Ti atom dissolved interstitially in amorphous SiO2, for q = 0, averaged over cells with only the lowest-energy site of each counted by r2SCAN (remark: not checked against measurements; a learned potential made the glass) → insertion energy relative to bulk Ti 1.40 eV, solution energy relative to a free titanium atom -3.24 eV
V2AlC (space group P63/mmc), interstitial Be by RPBE on r²SCAN geometries (remark: not checked against measurements) → heat of solution of Be from bulk beryllium 1.83 eV
IrSi (space group Pnma), cadmium at the iridium position by r2SCAN (remark: not checked against measurements) → solution energy of Cd relative to bulk Cd and bulk Ir 1.81 eV
AlNi (space group Pm-3m), calcium at the aluminum position by optB86b-vdW on r²SCAN geometries (remark: not checked against measurements) → solution energy of Ca relative to bulk Ca and bulk Al 2.42 eV
Si2Ti (space group Cmcm), osmium at the titanium position, rich limits from the elemental reference phases or the onset of spontaneous vacancy formation, neglecting secondary compound phases by RPBE on r²SCAN geometries (remark: not checked against measurements) → solution energy of Os under Ti-rich conditions, relative to bulk Os 2.41 eV, solution energy of Os under Si-rich conditions, relative to bulk Os 1.03 eV
Ge atom dissolved interstitially in amorphous Hf41Si11N48, initial guess: largest voids, structure relaxed, mean across sites by RPBE on r²SCAN geometries (remark: not checked against measurements; a learned potential made the glass) → insertion energy relative to bulk Ge 1.00 eV
Na atom dissolved interstitially in amorphous Ti35Al15N50, initial guess: largest voids, structure relaxed, mean across sites by r2SCAN (remark: not checked against measurements; a learned potential made the glass; the glass settled further at some sites) → insertion energy relative to bulk Na 0.43 eV
MgAl2O4 in the amorphous state, one H2O molecule, min.-energy site, 1 cell, d(center–nearest atom) = 2.02 Å in pristine glass, min. contact d(H···O) = 1.50 Å by r²SCAN+rVV10 (remark: not checked against measurements; a learned potential made the glass; bonds of the glass change; for the intact gas, which may also react with the glass) → solution energy (relative to the free gas, negative if bound) -1.29 eV, ΔZPE of dissolution 0.11 eV
CoSi2 (space group Fm-3m), cadmium at the cobalt position by PBEsol on r²SCAN geometries (remark: not checked against measurements) → solution energy of Cd relative to bulk Cd and bulk Co 3.94 eV
NbSi2 (space group P6222), cadmium at the niobium position, rich limits from the elemental reference phases or the onset of spontaneous vacancy formation, neglecting secondary compound phases by PBEsol on r²SCAN geometries (remark: not checked against measurements) → solution energy of Cd under Nb-rich conditions, relative to bulk Cd 4.25 eV, solution energy of Cd under Si-rich conditions, relative to bulk Cd 2.28 eV
AlCTi2 (space group P63/mmc), antimony at the aluminum position by optB86b-vdW on r²SCAN geometries (remark: not checked against measurements) → solution energy of Sb relative to bulk Sb and bulk Al -0.84 eV
an extra La atom in porous organosilicate glass (SiCOH) with two methyl groups to three Si, charge +1, Fermi level at mid-gap, mean over cells' lowest sites by HSE06 on r²SCAN geometries (remark: not checked against measurements; the glass is a bond-switching model) → solution energy relative to a free lanthanum atom -4.86 eV
VSi2 (space group P6222), C trapped at a vacancy of Si, C next to 5 Si and 5 V, including the vacancy's formation, C taken from CH4 with release of H2, removed Si referred to the pure element by r2SCAN (remark: not checked against measurements) → solution energy without ZPE correction 4.57 eV, ZPE-corrected solution energy 3.94 eV
MoP (space group P-6m2), Sc on Mo's site, rich limits set by the pure elements or spontaneous vacancies, ignoring other compounds by PBEsol on r²SCAN geometries (remark: not checked against measurements) → solution energy of Sc under Mo-rich conditions, relative to bulk Sc -0.53 eV, solution energy of Sc under P-rich conditions, relative to bulk Sc -2.06 eV
N3Nb4 (space group I4/mmm), fluorine trapped by the nitrogen vacancy, lowest-energy V_N site, F neighbors: 6 Nb, incl. E_f(V_N), μ_F from F2(g), μ_N from pure N by PBEsol on rescaled r²SCAN geometries (remark: not checked against measurements) → solution energy without ZPE correction 0.62 eV, solution energy including r2SCAN zero-point energy 0.64 eV
AlN2Ti (space group I41/amd), phosphorus trapped by the nitrogen vacancy, P in V_N (3 Al, 3 Ti nearby), solution energy with vacancy formation, μ_P from P2(g), μ_N = elemental N by r²SCAN+rVV10 on rescaled r²SCAN geometries (remark: not checked against measurements) → solution energy without ZPE correction 4.47 eV, solution energy including r2SCAN zero-point energy 4.54 eV
AlRh (space group Pm-3m), bromine trapped by the aluminum vacancy, Br coordinated by 8 Rh and 6 Al, vacancy formation energy included, Br referenced to Br2 gas and removed Al to elemental Al by PBEsol on rescaled r²SCAN geometries (remark: not checked against measurements) → solution energy without ZPE correction 4.90 eV, solution energy including r2SCAN zero-point energy 4.92 eV
NTi2 (space group P42/mnm), gallium interstitial by optB86b-vdW on r²SCAN geometries (remark: not checked against measurements) → heat of solution of Ga from bulk gallium 3.65 eV
CZr (space group Fm-3m), silicon at the carbon position, rich limits from the elemental reference phases or the onset of spontaneous vacancy formation, neglecting secondary compound phases by RPBE on r²SCAN geometries (remark: not checked against measurements) → solution energy of Si under Zr-rich conditions, relative to bulk Si 1.61 eV, solution energy of Si under C-rich conditions, relative to bulk Si 2.49 eV
interstitial Sb in amorphous BN with sp²-hybridized bonding, charge state q = +1, electron chemical potential at midgap, average over the cells' most stable sites by r²SCAN+rVV10 on r²SCAN geometries (remark: not checked against measurements; the glass is a bond-switching model; the guest binds to a flaw of the glass in some cells; the glass settled further in some cells) → insertion energy relative to bulk Sb 1.66 eV, solution energy relative to a free antimony atom -1.13 eV
VN (space group P-6m2), Fe on N's site by r2SCAN (remark: not checked against measurements) → solution energy of Fe relative to bulk Fe and N2 8.57 eV
NiSi (space group Pnma), niobium interstitial by optB86b-vdW on r²SCAN geometries (remark: not checked against measurements; it pushes an atom of Ni off its site) → heat of solution of Nb from bulk niobium 2.34 eV
Ta3N5 in the amorphous state, one Ar atom, min.-energy site, 1 cell, d(center–nearest atom) = 0.55 Å in pristine glass, min. contact d(Ar···N) = 2.60 Å by r²SCAN+rVV10 (remark: not checked against measurements; a learned potential made the glass; bonds of the glass change; counted from a lower form of the glass) → solution energy (relative to the free gas, negative if bound) 1.53 eV, ΔZPE of dissolution 0.04 eV
RuSi (space group Pm-3m), scandium at the ruthenium position, rich limits from the elemental reference phases or the onset of spontaneous vacancy formation, neglecting secondary compound phases by r2SCAN (remark: not checked against measurements; may not be converged with the cell's size) → solution energy of Sc under Ru-rich conditions, relative to bulk Sc 1.14 eV, solution energy of Sc under Si-rich conditions, relative to bulk Sc 0.87 eV
SiOₓ glass (x = 1.75, simulated as Si40O70), one HF molecule, min.-energy site, 1 cell, d(center–nearest atom) = 2.54 Å in pristine glass, min. contact d(H···O) = 1.63 Å by r²SCAN on r²SCAN+rVV10 geometries (remark: not checked against measurements; the glass is a bond-switching model) → solution energy (relative to the free gas, negative if bound) -0.39 eV
Mo3Si (space group Pm-3n), yttrium at the silicon position, rich limits from the elemental reference phases or the onset of spontaneous vacancy formation, neglecting secondary compound phases by RPBE on r²SCAN geometries (remark: not checked against measurements) → solution energy of Y under Mo-rich conditions, relative to bulk Y 3.05 eV, solution energy of Y under Si-rich conditions, relative to bulk Y 4.28 eV
CTi (space group Fm-3m), sulfur trapped by the titanium vacancy, S in a Ti vacancy surrounded by 5 Ti and 6 C, C host atoms displaced from ideal sites, vacancy creation included, S supplied from S2 gas, removed Ti to pure Ti by RPBE on rescaled r²SCAN geometries (remark: not checked against measurements) → solution energy without ZPE correction 4.74 eV, solution energy including r2SCAN zero-point energy 4.79 eV
GeSe2 in the amorphous state, one H2O molecule, min.-energy site, 1 cell, d(center–nearest atom) = 2.52 Å in pristine glass, min. contact d(O···Ge) = 1.98 Å by rev-vdW-DF2 on r²SCAN+rVV10 geometries (remark: not checked against measurements; a learned potential made the glass; bonds of the glass change) → solution energy (relative to the free gas, negative if bound) -0.40 eV
Y atom dissolved interstitially in amorphous Ta40W35Si25, initial guess: largest voids, structure relaxed, mean across sites by r2SCAN (remark: not checked against measurements; a learned potential made the glass) → insertion energy relative to bulk Y 2.33 eV
Zr (space group P63/mmc), beryllium interstitial by RPBE on r²SCAN geometries (remark: not checked against measurements) → heat of solution of Be from bulk beryllium 1.34 eV
Ni3Si (space group Pm-3m), gold at the nickel position, rich limits from the elemental reference phases or the onset of spontaneous vacancy formation, neglecting secondary compound phases by r2SCAN (remark: not checked against measurements) → solution energy of Au under Ni-rich conditions, relative to bulk Au 1.52 eV, solution energy of Au under Si-rich conditions, relative to bulk Au 0.94 eV
CTa (space group Fm-3m), palladium at the tantalum position, rich limits from the elemental reference phases or the onset of spontaneous vacancy formation, neglecting secondary compound phases by PBEsol on r²SCAN geometries (remark: not checked against measurements) → solution energy of Pd under Ta-rich conditions, relative to bulk Pd 3.86 eV, solution energy of Pd under C-rich conditions, relative to bulk Pd 3.43 eV